With vdW-DF-C09, we obtain for PtSCl2 [P-1, #2] ((100) biaxial strain, ε = +2.4%) a ΔE vs. the undeformed cell of 3.169 meV/atom and a mean in-plane normal stress in the tension-positive convention of 0.976 GPa.